the aqueous cleavage of the Hf-O bond of Hf(OH)3-OHf(OH)3 (a cluster model of HfO2) by H3PO4, 6 further explicit waters, etchant at 1 mol/L, a path on which the metal first binds the new group by ωB97M-V/SMD//B3LYP-D4 (remark: this method missed its lab check; includes the metal's uptake of water; the metal may hold too few waters; forms with a further bridge, which can be much lower, were left out) => Gibbs energy change ΔG for forming the prereaction complex from the separated reactants at 25 °C -150.0 kJ mol⁻¹, relative Gibbs energy of TS1 (Hf-O formation, 25 °C, separated reactants taken as zero) -116.8 kJ mol⁻¹, free energy at 25 °C of the intermediate with the bond unbroken and a new non-aqua ligand on the metal centre, relative to the isolated reactants -172.7 kJ mol⁻¹, ΔG of the product complex vs. separated reactants (25 °C) -160.4 kJ mol⁻¹
aqueous scission of the gallium–oxygen bond in GaF2(H2O)-OGa(OH)2(H2O) (a molecular model for Ga2O3) by HF in the presence of H3O⁺, 3 additional explicit water molecules, 1 M preassociated etchant, incoming ligand binds to the metal first by LC-ωPBE-D3(BJ)/SMD//B3LYP-D4 (remark: this method missed its lab check; includes the metal's uptake of water; the metal may hold too few waters; forms with a further bridge, which can be much lower, were left out) => Gibbs energy change ΔG for forming the prereaction complex from the separated reactants at 25 °C -45.9 kJ mol⁻¹, G(TS1) − G(separated reactants) for Ga–F bond formation with H transfer at 25 °C -36.1 kJ mol⁻¹, free energy of intermediate 1 (bond not yet cleaved, new ligand other than water bound to the metal) at 25 °C with respect to the separated reactants -59.9 kJ mol⁻¹, Gibbs energy ΔG of transition state 2 (transfer of hydrogen) relative to the infinitely separated reactants at 25 °C -20.1 kJ mol⁻¹, G_rel of intermediate 2 after coordination of a new non-water ligand to the metal and before bond cleavage (25 °C, reference: separated reactants) -22.5 kJ mol⁻¹, G_rel of the 3rd TS (Ga–O bond scission with H transfer, T = 25 °C, zero at isolated reactants) -13.5 kJ mol⁻¹
acid hydrolysis of the Al–N bond in the AlN cluster model AlF2(H2O)-NHAl(OH)2(H2O) by aqueous H3O⁺, 3 additional explicit water molecules, 1 M etchant, hydrolysis by r2SCAN-D4/SMD//B3LYP-D4 (remark: this method missed its lab check; includes the metal's uptake of water; the metal may hold too few waters; forms with a further bridge, which can be much lower, were left out) => Gibbs energy change ΔG for forming the prereaction complex from the separated reactants at 25 °C -37.6 kJ mol⁻¹, ΔG‡ (Al–N cleavage, 25 °C, vs. separated reactants) 27.1 kJ mol⁻¹, ΔG of the product complex vs. separated reactants (25 °C) -96.9 kJ mol⁻¹
OH⁻-induced rupture of the Si–H bond of SiH(OH)2-H in aqueous media, 3 added explicit waters, c(etchant) = 1 mol/L, along the associative path by PBE0-D3(BJ)/SMD//B3LYP-D4 (remark: this method missed its lab check) => Gibbs energy change ΔG for forming the prereaction complex from the separated reactants at 25 °C -9.3 kJ mol⁻¹, relative Gibbs energy of TS1 (Si-O formation, 25 °C, separated reactants taken as zero) 41.4 kJ mol⁻¹, ΔG for forming the first intermediate, an adduct, from the separate reactants at 25 °C 6.0 kJ mol⁻¹, ΔG of TS2 vs. separated reactants (Si–H cleavage, 25 °C) 28.2 kJ mol⁻¹, G_rel of intermediate 2 after bond scission and attachment of a new group to the center (25 °C, reference: separated reactants) -7.1 kJ mol⁻¹, ΔG(TS3, H transfer) vs. separated reactants at 25 °C -1.0 kJ mol⁻¹
OH⁻-induced rupture of the Ge–Ge bond in the model germanium cluster GeH2(OH)-GeH3 in water with N(CH3)4⁺ present, 3 additional explicit water molecules, 1 M preassociated etchant, associative pathway by LC-ωPBE-D3(BJ)/SMD//B3LYP-D4 (remark: this method missed its lab check) => Gibbs energy change ΔG for forming the prereaction complex from the separated reactants at 25 °C 6.1 kJ mol⁻¹, G(TS1) − G(separated reactants) for Ge–O bond formation with H transfer at 25 °C 36.7 kJ mol⁻¹, ΔG for forming the first intermediate, an adduct, from the separate reactants at 25 °C 24.6 kJ mol⁻¹, free energy of the Ge–Ge cleavage transition state TS2 at 25 °C relative to the reactants at infinite separation 75.9 kJ mol⁻¹, G_rel of intermediate 2 after bond scission and attachment of a new group to the center (25 °C, reference: separated reactants) 63.4 kJ mol⁻¹, ΔG(TS3, H transfer) vs. separated reactants at 25 °C 77.2 kJ mol⁻¹
NH2O⁻-induced rupture of the Si–H bond of SiF3-H in aqueous media, 3 added explicit waters, c(etchant) = 1 mol/L, along the associative path by ωB97M-V/C-PCM//B3LYP-D4 (remark: this method missed its lab check) => Gibbs energy change ΔG for forming the prereaction complex from the separated reactants at 25 °C 37.4 kJ mol⁻¹, ΔG for forming the first intermediate, an adduct, from the separate reactants at 25 °C -79.5 kJ mol⁻¹, Gibbs energy at 25 °C of the second transition state, where the silicon–oxygen bond forms, referenced to infinitely separated reactants -60.8 kJ mol⁻¹, Gibbs free energy of the second intermediate (adduct) relative to the separated reactants at 25 °C -60.7 kJ mol⁻¹, ΔG(TS3, H transfer) vs. separated reactants at 25 °C -57.2 kJ mol⁻¹, Int3 adduct free energy vs. free reactants (25 °C) -75.2 kJ mol⁻¹
Si-H bond of Si(SiH3)2F-H, a model cluster for silicon, oxidized by aqueous H2O2 in the presence of NH3, stepwise oxidation by 1 molar preassociated etchant with 3 added explicit waters by PBE0-D3(BJ)/SMD//B3LYP-D4 (remark: this method missed its lab check) => Gibbs energy change ΔG for forming the prereaction complex from the separated reactants at 25 °C 26.7 kJ mol⁻¹, free energy of the adduct intermediate relative to the isolated reactants at 25 °C 5.8 kJ mol⁻¹, Gibbs energy at 25 °C of the 2nd TS (forming bond H–O, breaking bonds Si–H and O–O) minus that of the separated reactants 51.2 kJ mol⁻¹, ΔG of the product complex vs. separated reactants (25 °C) -422.3 kJ mol⁻¹
Cd–Se bond cleavage in Cd(OH)(H2O)2-SeH (a cluster model of CdSe) by HCl in aqueous solution, 3 additional explicit water molecules, 1 M preassociated etchant, incoming ligand binds to the metal first by ωB97M-V/C-PCM//B3LYP-D4 (remark: this method missed its lab check; includes the metal's uptake of water; the metal may hold too few waters) => Gibbs energy change ΔG for forming the prereaction complex from the separated reactants at 25 °C -92.7 kJ mol⁻¹, Gibbs free energy change from the isolated reactants to the first transition state, where the cadmium–chlorine bond forms and the cadmium–oxygen bond breaks, at 25 °C -82.9 kJ mol⁻¹, free energy at 25 °C of the intermediate with the bond unbroken and a new non-aqua ligand on the metal centre, relative to the isolated reactants -101.5 kJ mol⁻¹, ΔG of TS2 vs. separated reactants (Cd–Se cleavage, 25 °C) -53.1 kJ mol⁻¹, ΔG of the product complex vs. separated reactants (25 °C) -62.8 kJ mol⁻¹
Si-Si oxidation step for Si in HCl/H2O2/H2O solution (cluster model: SiH(SiH3)F-SiH3), stepwise oxidation by 1 molar preassociated etchant with 3 added explicit waters by LC-ωPBE-D3(BJ)/SMD//B3LYP-D4 (remark: this method missed its lab check) => Gibbs energy change ΔG for forming the prereaction complex from the separated reactants at 25 °C 7.3 kJ mol⁻¹, free energy of the adduct intermediate relative to the isolated reactants at 25 °C 65.7 kJ mol⁻¹, Gibbs energy of the second transition state relative to the separated reactants (2 Si-O bonds form, Si-Si breaks, O-O breaks and H transfer, 25 °C) 114.3 kJ/mol, ΔG of the product complex vs. separated reactants (25 °C) -502.9 kJ mol⁻¹
the aqueous oxidation of the Si-H bond of SiH3-H by H2O2 with NH3, 3 further explicit waters, etchant at 1 mol/L, its parts already together, multistep oxidation by LC-ωPBE-D3(BJ)/SMD//B3LYP-D4 (remark: this method missed its lab check) => Gibbs energy change ΔG for forming the prereaction complex from the separated reactants at 25 °C 24.7 kJ mol⁻¹, relative Gibbs energy of TS1 (Si-O formation, 25 °C, separated reactants taken as zero) 61.1 kJ mol⁻¹, free energy of the adduct intermediate relative to the isolated reactants at 25 °C 57.4 kJ mol⁻¹, Gibbs free energy of TS2 (H–O formation, Si–H and O–O cleavage, H transfer) relative to the separated reactants at 25 °C 130.5 kJ mol⁻¹, ΔG of the product complex vs. separated reactants (25 °C) -395.1 kJ mol⁻¹
splitting of the SiH2-Si bond by HF at a (100)-type edge atom of a water-solvated ten-atom silicon cage with dangling bonds saturated by hydrogen, 3 added explicit waters, c(etchant) = 1 mol/L, along the associative path by LC-ωPBE-D3(BJ)/SMD//B3LYP-D4 (remark: this method missed its lab check) => Gibbs energy change ΔG for forming the prereaction complex from the separated reactants at 25 °C 25.1 kJ mol⁻¹, ΔG for forming the first intermediate, an adduct, from the separate reactants at 25 °C 84.2 kJ mol⁻¹, G_rel of intermediate 2 after bond scission and attachment of a new group to the center (25 °C, reference: separated reactants) 107.2 kJ mol⁻¹, ΔG of the product complex vs. separated reactants (25 °C) -9.6 kJ mol⁻¹
Si–O bond cleavage in Si(OH)3-OSi(OH)3 (a cluster model of SiO2) by HF in aqueous solution, 1 extra explicit H2O, etchant concentration 1 mol/L, stepwise via adduct by LC-ωPBE-D3(BJ)/SMD//B3LYP-D4 (remark: this method missed its lab check) => Gibbs energy change ΔG for forming the prereaction complex from the separated reactants at 25 °C 22.2 kJ mol⁻¹, G(TS1) − G(separated reactants) for Si–F bond formation with H transfer at 25 °C 70.1 kJ mol⁻¹, ΔG for forming the first intermediate, an adduct, from the separate reactants at 25 °C 38.7 kJ mol⁻¹, Gibbs energy ΔG of transition state 2 (transfer of hydrogen) relative to the infinitely separated reactants at 25 °C 39.5 kJ mol⁻¹, Gibbs free energy of the second intermediate (adduct) relative to the separated reactants at 25 °C 26.5 kJ mol⁻¹, TS3 Gibbs energy vs. free reactants (2 H transfers, 25 °C) 62.0 kJ mol⁻¹
cleavage of the Ta–O bond by aqueous F⁻ in the TaO(OH)2-OTaO(OH)2 cluster model of Ta2O5, no further explicit solvent waters, etchant at 1 M, metal binds the new group first by PBE0-D3(BJ)/SMD//B3LYP-D4 (remark: this method missed its lab check; includes the metal's uptake of water; the metal may hold too few waters; with so few waters the separated reactants lie too high, so the etchant seems too reactive; forms with a further bridge, which can be much lower, were left out) => Gibbs energy change ΔG for forming the prereaction complex from the separated reactants at 25 °C -59.2 kJ mol⁻¹, relative Gibbs energy of TS1 (Ta-F formation, 25 °C, separated reactants taken as zero) -43.6 kJ mol⁻¹, free energy at 25 °C of the intermediate with the bond unbroken and a new non-aqua ligand on the metal centre, relative to the isolated reactants -114.7 kJ mol⁻¹, ΔG of TS2 vs. separated reactants (Ta–O cleavage, 25 °C) -42.1 kJ mol⁻¹, ΔG of the product complex vs. separated reactants (25 °C) -47.6 kJ mol⁻¹
aqueous cleavage of the Si-N bond of Si(OSi(OH)3)(OH)2-NHSiH3 (a cluster model of nitride with silica on it) by water (helped by NH3), 3 added explicit waters, c(etchant) = 1 mol/L, along the associative path by r2SCAN-D4/SMD//B3LYP-D4 (remark: this method missed its lab check) => Gibbs energy change ΔG for forming the prereaction complex from the separated reactants at 25 °C -2.9 kJ mol⁻¹, G(TS1) − G(separated reactants) for Si–O bond formation with H transfer at 25 °C 38.2 kJ mol⁻¹, ΔG for forming the first intermediate, an adduct, from the separate reactants at 25 °C 23.1 kJ mol⁻¹, Gibbs energy ΔG of transition state 2 (transfer of hydrogen) relative to the infinitely separated reactants at 25 °C 39.4 kJ mol⁻¹, Gibbs free energy of the second intermediate (adduct) relative to the separated reactants at 25 °C 11.0 kJ mol⁻¹, ΔG of the product complex vs. separated reactants (25 °C) -34.0 kJ mol⁻¹
aqueous reaction Si(CH3)(OH)2-OSiH3 + H2O (Si–O cleavage, low-k organosilicate cluster model), no added explicit water, 1 mol L⁻¹ etchant, associative reaction path by ωB97M-V/C-PCM//B3LYP-D4 (remark: this method missed its lab check) => Gibbs energy change ΔG for forming the prereaction complex from the separated reactants at 25 °C 8.8 kJ mol⁻¹, relative Gibbs energy of TS1 (Si-O formation, 25 °C, separated reactants taken as zero) 124.2 kJ mol⁻¹, free energy of the adduct intermediate relative to the isolated reactants at 25 °C 120.1 kJ mol⁻¹, G(TS2) − G(separated reactants) for Si–O bond breaking with H transfer at 25 °C 152.3 kJ mol⁻¹, ΔG of the product complex vs. separated reactants (25 °C) 29.0 kJ mol⁻¹
aqueous cleavage of the Si-Si bond of SiH2-Si on an edge of a ten-atom cage cut from silicon and capped with H, as on a (100) face (a cluster model of silicon) by acid hydrolysis with H3O⁺, adduct-free direct pathway, 1 M etchant, 3 added explicit waters by LC-ωPBE-D3(BJ)/SMD//B3LYP-D4 (remark: this method missed its lab check; probably too high, as the hydronium must stay beside the bond) => Gibbs energy change ΔG for forming the prereaction complex from the separated reactants at 25 °C 31.3 kJ mol⁻¹, transition-state free energy relative to infinitely separated reactants at 25 °C (Si–O bond forms as Si–Si bond breaks, with 2 H transfers) 181.8 kJ mol⁻¹, ΔG of the product complex vs. separated reactants (25 °C) 18.9 kJ mol⁻¹
aqueous cleavage of the In-O bond of In(OH)2(H2O)-OGa(OH)2(H2O) (a cluster model of an oxide of In, Ga, Zn or Sn, such as IGZO or ITO) by F⁻, 3 additional explicit H₂O, etchant at 1 mol L⁻¹, path starting with binding of the new group at the metal center by ωB97M-V/SMD//B3LYP-D4 (remark: this method missed its lab check; includes the metal's uptake of water; the metal may hold too few waters; forms with a further bridge, which can be much lower, were left out) => Gibbs energy change ΔG for forming the prereaction complex from the separated reactants at 25 °C -33.6 kJ mol⁻¹, relative Gibbs energy of TS1 (In-F formation, 25 °C, separated reactants taken as zero) -8.4 kJ mol⁻¹, ΔG of the product complex vs. separated reactants (25 °C) -27.7 kJ mol⁻¹
aqueous Ge(OH)3-OSiH3 + HF reaction (Ge–O cleavage, SiGe oxide cluster model), 6 added explicit waters, c(etchant) = 1 mol/L, along the associative path by LC-ωPBE-D3(BJ)/SMD//B3LYP-D4 (remark: this method missed its lab check) => Gibbs energy change ΔG for forming the prereaction complex from the separated reactants at 25 °C 23.6 kJ mol⁻¹, relative Gibbs energy of TS1 (Ge-F formation, 25 °C, separated reactants taken as zero) 41.4 kJ mol⁻¹, ΔG for forming the first intermediate, an adduct, from the separate reactants at 25 °C 21.6 kJ mol⁻¹, free energy of the second transition state (2 hydrogen transfers) with respect to the isolated reactants at 25 °C 33.7 kJ mol⁻¹, Gibbs free energy of the second intermediate (adduct) relative to the separated reactants at 25 °C 28.4 kJ mol⁻¹, ΔG(separated reactants → Ge-O cleavage TS3) at 25 °C 40.9 kJ mol⁻¹
wet-etch cleavage of the Sn–O linkage of Sn(OH)3–OGa(OH)2(H2O) by HF2⁻ in water, a cluster model of an oxide of In, Ga, Zn or Sn such as IGZO or ITO, 3 additional explicit H₂O, etchant at 1 mol L⁻¹, path starting with binding of the new group at the metal center by ωB97M-V/SMD//B3LYP-D4 (remark: this method missed its lab check; includes the metal's uptake of water; the metal may hold too few waters; forms with a further bridge, which can be much lower, were left out) => Gibbs energy change ΔG for forming the prereaction complex from the separated reactants at 25 °C -67.6 kJ mol⁻¹, G(TS1) − G(separated reactants) for Sn–F bond formation with H transfer at 25 °C -35.4 kJ mol⁻¹, ΔG of TS2 vs. separated reactants (Sn–O cleavage, 25 °C) -48.5 kJ mol⁻¹
aqueous cleavage of the Si-O bond of Si(CH3)(OH)2-OH (a cluster model of a low-k organosilicate) by OH⁻, 3 added explicit waters, c(etchant) = 1 mol/L, along the associative path by ωB97M-V/SMD//B3LYP-D4 (remark: this method missed its lab check) => Gibbs energy change ΔG for forming the prereaction complex from the separated reactants at 25 °C 0.9 kJ mol⁻¹, relative Gibbs energy of TS1 (Si-O formation, 25 °C, separated reactants taken as zero) 47.7 kJ mol⁻¹, free energy of the adduct intermediate relative to the isolated reactants at 25 °C 35.8 kJ mol⁻¹, ΔG of TS2 vs. separated reactants (Si–O cleavage, 25 °C) 48.5 kJ mol⁻¹, ΔG of the product complex vs. separated reactants (25 °C) 0.7 kJ mol⁻¹
cleavage of the Si–Si bond in the Si cluster model SiF3-SiH2SiH3 by aqueous HF2⁻, 3 added explicit waters, c(etchant) = 1 mol/L, along the associative path by PBE0-D3(BJ)/SMD//B3LYP-D4 (remark: this method missed its lab check) => Gibbs energy change ΔG for forming the prereaction complex from the separated reactants at 25 °C 26.8 kJ mol⁻¹, ΔG for forming the first intermediate, an adduct, from the separate reactants at 25 °C -12.3 kJ mol⁻¹, Gibbs energy change from the separated reactants to transition state 2 (formation of the Si–F bond accompanied by hydrogen transfer) at 25 °C 14.3 kJ mol⁻¹, Gibbs free energy of the second intermediate (adduct) relative to the separated reactants at 25 °C 0.0 kJ mol⁻¹, Gibbs energy of the third transition state relative to the separated reactants (Si-Si breaks and H transfer, 25 °C) 47.7 kJ/mol, ΔG of the product complex vs. separated reactants (25 °C) -119.0 kJ mol⁻¹
Sc–O bond cleavage in Sc(OH)F(H2O)-OSc(OH)2(H2O) (a cluster model of Sc2O3) by H3PO4 in aqueous solution, 3 additional explicit H₂O, etchant at 1 mol L⁻¹, path starting with binding of the new group at the metal center by r2SCAN-D4/SMD//B3LYP-D4 (remark: this method missed its lab check; includes the metal's uptake of water; the metal may hold too few waters; forms with a further bridge, which can be much lower, were left out) => Gibbs energy change ΔG for forming the prereaction complex from the separated reactants at 25 °C -125.5 kJ mol⁻¹, relative Gibbs energy of TS1 (Sc-O formation, 25 °C, separated reactants taken as zero) -115.0 kJ mol⁻¹, free energy of intermediate 1 (bond not yet cleaved, new ligand other than water bound to the metal) at 25 °C with respect to the separated reactants -154.6 kJ mol⁻¹, Gibbs energy at 25 °C of the second transition state, where the scandium–oxygen bond forms, referenced to infinitely separated reactants -132.0 kJ mol⁻¹, G_rel of intermediate 2 after coordination of a new non-water ligand to the metal and before bond cleavage (25 °C, reference: separated reactants) -155.2 kJ mol⁻¹
Sn–N bond-breaking step in wet etching of surface-oxidized tin nitride by aqueous HF with H3O⁺ (SnF3-NHSn(OH)3 cluster), 3 additional explicit water molecules, 1 M preassociated etchant, incoming ligand binds to the metal first by LC-ωPBE-D3(BJ)/SMD//B3LYP-D4 (remark: this method missed its lab check; includes the metal's uptake of water; the metal may hold too few waters; forms with a further bridge, which can be much lower, were left out) => Gibbs energy change ΔG for forming the prereaction complex from the separated reactants at 25 °C -179.6 kJ mol⁻¹, G(TS1) − ΣG(isolated reactants) at 25 °C (Sn–F bond formation and 2 H transfers) -130.5 kJ mol⁻¹, free energy at 25 °C of the intermediate with the bond unbroken and a new non-aqua ligand on the metal centre, relative to the isolated reactants -205.8 kJ mol⁻¹, G(TS2) − G(separated reactants) for Sn–N bond breaking with H transfer at 25 °C -108.1 kJ mol⁻¹, ΔG of the product complex vs. separated reactants (25 °C) -240.6 kJ mol⁻¹
aqueous-phase reaction of HF2⁻ with Ge(GeH3)(OH)F-GeH3 (Ge cluster model) that breaks the Ge-Ge bond, 3 added explicit waters, c(etchant) = 1 mol/L, along the associative path by LC-ωPBE-D3(BJ)/SMD//B3LYP-D4 (remark: this method missed its lab check) => Gibbs energy change ΔG for forming the prereaction complex from the separated reactants at 25 °C 20.1 kJ mol⁻¹, ΔG for forming the first intermediate, an adduct, from the separate reactants at 25 °C 25.3 kJ mol⁻¹, G_rel of intermediate 2 after bond scission and attachment of a new group to the center (25 °C, reference: separated reactants) 135.7 kJ mol⁻¹, ΔG(TS3, H transfer) vs. separated reactants at 25 °C 138.2 kJ mol⁻¹, ΔG of the product complex vs. separated reactants (25 °C) 1.2 kJ mol⁻¹
cleavage of the Ga–N bond by aqueous F⁻ in the GaCl2(H2O)-NHGa(OH)2(H2O) cluster model of GaN, 3 additional explicit H₂O, etchant at 1 mol L⁻¹, path starting with binding of the new group at the metal center by PBE0-D3(BJ)/SMD//B3LYP-D4 (remark: this method missed its lab check; includes the metal's uptake of water; the metal may hold too few waters; forms with a further bridge, which can be much lower, were left out) => Gibbs energy change ΔG for forming the prereaction complex from the separated reactants at 25 °C -1.7 kJ mol⁻¹, G(TS1) − ΣG(isolated reactants) at 25 °C (Ga–F bond formation and 2 H transfers) 19.1 kJ mol⁻¹, free energy at 25 °C of the intermediate with the bond unbroken and a new non-aqua ligand on the metal centre, relative to the isolated reactants -8.4 kJ mol⁻¹, ΔG of TS2 vs. separated reactants (Ga–N cleavage, 25 °C) 48.6 kJ mol⁻¹, ΔG of the product complex vs. separated reactants (25 °C) -30.9 kJ mol⁻¹
aqueous cleavage of the Sn-O bond of Sn(CH3)(OH)2-OSn(OH)2CH3 (a cluster model of a tin-oxo resist) by HF2⁻, 3 additional explicit H₂O, etchant at 1 mol L⁻¹, path starting with binding of the new group at the metal center by r2SCAN-D4/SMD//B3LYP-D4 (remark: this method missed its lab check; includes the metal's uptake of water; the metal may hold too few waters; forms with a further bridge, which can be much lower, were left out) => Gibbs energy change ΔG for forming the prereaction complex from the separated reactants at 25 °C -18.9 kJ mol⁻¹, free energy of intermediate 1 (bond not yet cleaved, new ligand other than water bound to the metal) at 25 °C with respect to the separated reactants -48.0 kJ mol⁻¹, Gibbs energy at 25 °C of the second transition state, where the tin–fluorine bond forms, referenced to infinitely separated reactants -27.4 kJ mol⁻¹, G_rel of intermediate 2 after coordination of a new non-water ligand to the metal and before bond cleavage (25 °C, reference: separated reactants) -76.8 kJ mol⁻¹, ΔG(separated reactants → Sn-O cleavage TS3) at 25 °C -42.9 kJ mol⁻¹, ΔG of the product complex vs. separated reactants (25 °C) -58.1 kJ mol⁻¹
Si-C cleavage by HF2⁻(aq) in SiF3-CH2Si(OH)3 (cluster model for SiC or SiCO), 3 added explicit waters, c(etchant) = 1 mol/L, along the associative path by ωB97M-V/SMD//B3LYP-D4 (remark: this method missed its lab check) => Gibbs energy change ΔG for forming the prereaction complex from the separated reactants at 25 °C 7.3 kJ mol⁻¹, G(TS1) − G(separated reactants) for Si–F bond formation with H transfer at 25 °C 13.2 kJ mol⁻¹, ΔG for forming the first intermediate, an adduct, from the separate reactants at 25 °C -11.5 kJ mol⁻¹, Gibbs energy change from the separated reactants to transition state 2 (formation of the Si–F bond accompanied by hydrogen transfer) at 25 °C 25.5 kJ mol⁻¹, Gibbs free energy of the second intermediate (adduct) relative to the separated reactants at 25 °C 8.1 kJ mol⁻¹, Gibbs energy of the third transition state relative to the separated reactants (Si-C breaks and 3 H transfers, 25 °C) 92.9 kJ/mol
Si–N bond-breaking reaction in the etching of SiCN by aqueous HF2⁻ with NH4⁺, modeled by the Si(CH3)2(NH2)-NHSiH3 cluster, 3 additional explicit water molecules, 1 M preassociated etchant, associative pathway by ωB97M-V/SMD//B3LYP-D4 (remark: this method missed its lab check) => Gibbs energy change ΔG for forming the prereaction complex from the separated reactants at 25 °C 6.4 kJ mol⁻¹, relative Gibbs energy of TS1 (Si-F formation, 25 °C, separated reactants taken as zero) 28.0 kJ mol⁻¹, ΔG for forming the first intermediate, an adduct, from the separate reactants at 25 °C -17.8 kJ mol⁻¹, Gibbs free energy of the second intermediate (adduct) relative to the separated reactants at 25 °C 13.0 kJ mol⁻¹, ΔG(separated reactants → Si-N cleavage TS3) at 25 °C 15.3 kJ mol⁻¹, ΔG of the product complex vs. separated reactants (25 °C) -13.6 kJ mol⁻¹
aqueous cleavage of the Si-C bond of SiH-CH2 at a corner of the cage Si4(CH2)6, whose other corners bear H (a cluster model of SiC) by water, model with 3 extra explicit waters, reacting associatively in pure water by ωB97M-V/SMD//B3LYP-D4 (remark: this method missed its lab check) => Gibbs energy change ΔG for forming the prereaction complex from the separated reactants at 25 °C 21.5 kJ mol⁻¹, free energy of the adduct intermediate relative to the isolated reactants at 25 °C 186.3 kJ mol⁻¹, Gibbs free energy of TS2 (Si–C bond cleavage with H transfer) relative to the separated reactants at 25 °C 218.3 kJ mol⁻¹, ΔG of the product complex vs. separated reactants (25 °C) -46.4 kJ mol⁻¹
oxalic-acid-induced rupture of the Ti-O linkage in the Ti(OH)3-OTi(OH)3 cluster (a model of TiO2) in aqueous solution, 3 additional explicit H₂O, etchant at 1 mol L⁻¹, path starting with binding of the new group at the metal center by r2SCAN-D4/SMD//B3LYP-D4 (remark: this method missed its lab check; includes the metal's uptake of water; the metal may hold too few waters; forms with a further bridge, which can be much lower, were left out) => Gibbs energy change ΔG for forming the prereaction complex from the separated reactants at 25 °C -25.5 kJ mol⁻¹, relative Gibbs energy of TS1 (Ti-O formation, 25 °C, separated reactants taken as zero) -3.1 kJ mol⁻¹, free energy of intermediate 1 (bond not yet cleaved, new ligand other than water bound to the metal) at 25 °C with respect to the separated reactants -37.2 kJ mol⁻¹, G_rel of intermediate 2 after coordination of a new non-water ligand to the metal and before bond cleavage (25 °C, reference: separated reactants) -81.1 kJ mol⁻¹, ΔG(separated reactants → Ti-O cleavage TS3) at 25 °C -23.6 kJ mol⁻¹, ΔG of the product complex vs. separated reactants (25 °C) -53.7 kJ mol⁻¹
the aqueous cleavage of the Ge-O bond of Ge(OH)3-OSiH3 (a cluster model of SiGe's oxide) by OH⁻, no further explicit waters, etchant at 1 mol/L, associative path by r2SCAN-D4/SMD//B3LYP-D4 (remark: this method missed its lab check; with so few waters the separated reactants lie too high, so the etchant seems too reactive) => Gibbs energy change ΔG for forming the prereaction complex from the separated reactants at 25 °C -62.4 kJ mol⁻¹, G(TS1) − G(separated reactants) for Ge–O bond formation with H transfer at 25 °C -19.9 kJ mol⁻¹, free energy of the adduct intermediate relative to the isolated reactants at 25 °C -85.5 kJ mol⁻¹, ΔG of TS2 vs. separated reactants (Ge–O cleavage, 25 °C) -49.7 kJ mol⁻¹, ΔG of the product complex vs. separated reactants (25 °C) -64.4 kJ mol⁻¹
aqueous wet-etch step in which two HF together break the Si-N bond of the SiCN model Si(CH3)3-NHSiH3, 3 additional explicit water molecules, 1 M preassociated etchant, associative pathway by LC-ωPBE-D3(BJ)/SMD//B3LYP-D4 (remark: this method missed its lab check) => Gibbs energy change ΔG for forming the prereaction complex from the separated reactants at 25 °C 10.6 kJ mol⁻¹, G(TS1) − G(separated reactants) for Si–F bond formation with H transfer at 25 °C 34.8 kJ mol⁻¹, free energy of the adduct intermediate relative to the isolated reactants at 25 °C 17.3 kJ mol⁻¹, ΔG of the product complex vs. separated reactants (25 °C) -31.0 kJ mol⁻¹